[DFT-r2SCAN] Ta2BeC in No. 194: calculated band gap = 0.00 eV
[DFT-r2SCAN] BeHgGe2As4 in No. 121: ΔEf = -0.08 eV per atom
[r2SCAN+U] SrMn(CO3)2 in No. 2: largest local moment = 4.24 μB, saturation magnetization = 0.00 T, energy of the lowest non-ferromagnetic order relative to the ferromagnetic state = -3 meV per magnetic atom
[DFT-r2SCAN] Zr2V3Bi in P63/mmc (remark: the magnetic order is undecided): total magnetic moment per atom = 0.07 μB per atom